According to r²SCAN ΔSCF on r²SCAN+rVV10 geometries, an S atom (in SH; bonded to H, and to Hf of the surface) of reacted H2S (split into SH (on Hf) and H (on O)) on bare (-111) surface of monoclinic HfO2 (adsorption density 0.76 nm⁻²) (remark: not checked against measurements; other products may be lower) has a ΔBE(S 2p3/2) vs. gas-phase H2S (reference S bonded to 2 H) of -3.43 eV, a S 2p3/2 XPS shift due to initial-state effects, relative to S with 2 bonded H neighbors in H2S vapor of -0.94 eV and a final-state term of ΔBE(S 2p3/2) vs. gas-phase H2S (reference S bonded to 2 H) of -2.49 eV.
At the B2GP-PLYP-D3(BJ)//ωB97X-D3(BJ) level, gaseous ZnClBr (name: bromochlorozinc) shows a vertical ionization potential of 11.06 eV.
According to harmonic transition-state theory on rev-vdW-DF2, the dissociation of adsorbed CH3CH2CH3 into adsorbed CH3CH2CH2 and H on Si/Ti-terminated C54 TiSi2(131) (a < b < c setting) (remark: this method missed its lab check on barriers; the barrier may be too low, as DFT didn't follow the whole path) has a base-10 logarithm of the forward reaction rate constant in s⁻¹ at 200 °C of 4.3, a base-10 logarithm of the forward reaction rate constant in s⁻¹ at 300 °C of 5.6, a base-10 logarithm of the forward reaction rate constant in s⁻¹ at 400 °C of 6.5, a log10 of the reverse rate coefficient in s⁻¹ per surface site at 300 °C, for unit coverages of the reacting species of 8.1 and a common logarithm of the reaction probability per molecule striking the surface from the gas at 300 °C of -4.5.
At the r²SCAN+rVV10 level, indium-doped GaN, hexagonal BN-like polymorph with planarity enforced, 33.3% cation-site doping (in-plane lattice fixed to that of wurtzite (0001) at -3% biaxial strain, one Ga32In16N48 special quasirandom structure) (remark: not checked against measurements) shows a total energy relative to the wurtzite-structure film of 624.2 meV per formula unit.
At the hybrid DFT (HSE06) level, Al on Sc's site in cubic Sc2O3 (Ia-3) (on the 8a site with 6 O neighbours at a mean 2.12 Å) (remark: the carriers may be the host's own; a charge may not be stable) shows a highest thermodynamically stable charge state of 2 e.
At the PBEsol ΔSCF on r²SCAN+rVV10 geometries level, an N atom (in C9H24HfN3; bonded to 2 C and Hf; one of 2 alike) of the adsorbed product of the step N-H* + Hf(NEtMe)4 → N-Hf(NEtMe)3* + HNEtMe on (101) facet of SiO2 in the α-cristobalite phase capped with 4.9 NH2 per nm² (adsorption density 0.61 nm⁻²) (remark: its lab check passed, but had no case like this; one of several forms of this termination; the surface is metastable, as it has a lower form; the product may have lower forms) shows a N 1s core ionization energy (relative to the vacuum level of the surface with no adsorbate, calibrated using one experimental peak) of 401.87 eV.
At the rev-vdW-DF2 level, an ordered monolayer of the carboxylic acid C3H6O2 (R-COOH → RCOO* + ½ H2, R = ethyl) on bare (0001)-oriented ruthenium surface (grafting density 4.54 molecules/nm², 2 per simulation cell) shows a ⟨N_bonds⟩ (molecule–surface) of 2 per molecule and an average length of the bonds between the molecule's oxygen and surface ruthenium of 2.09 Å.
At the scalar-relativistic PBE0 level, an isolated Ag⁰–La⁰ atom pair (lowest electronic state found, head-on collision, vs. center-of-mass energy) (remark: not checked against measurements) shows a minimum interatomic separation R_min in a collision at 1000 eV of 0.727 Å and a minimum interatomic separation R_min in a collision at 3000 eV of 0.527 Å.